Computed values

non-crystalline In–Ga–Zn oxide with [In]:[Ga]:[Zn] = 1:2:1, In atom (neighbours O at 2.04, 2.12, 2.15, 2.17 and 2.19 Å; nearest metal Ga at 3.06 Å), defect-free, quenched sample 8 by LAK ΔSCF on r²SCAN geometries (remark: not checked against measurements; a learned potential made the glass) → XPS chemical shift ΔEb of the In 3d level relative to its mean in the defect-free film 0.39 eV
amorphous InGaO_x (In/Ga = 1/1), metal with a share of the trapped electrons at an O vacancy (charge 0) by r²SCAN ΔSCF (remark: not checked against measurements; a learned potential made the glass; some sites may ionize in a larger cell; some sites aren't minima in HSE06; some sites include a lasting rearrangement of the glass) → mean In 3d core-level binding-energy shift over the 7 sites bonded to 5 O (relative to the In mean in the defect-free film) -0.43 eV